DFT results

Crystal & System & Method & Remark & ¹⁷O C_Q [MHz] \\
\hline
low-density amorphous structure of InGaZnO$_4$ at 5.53 grams per cubic centimetre & O atom (bonded to 2 In, 1 Ga and 1 Zn; 3.92 Å from the defect) at interstitial H (charge +1; as a hydroxyl; nearest metals Zn at 2.5 Å, In at 2.6 Å, In at 2.6 Å, In at 2.7 Å and Ga at 2.9 Å) & HSE06 on r2SCAN geometries & such values missed their lab check; a learned potential made the glass & -3.43 \\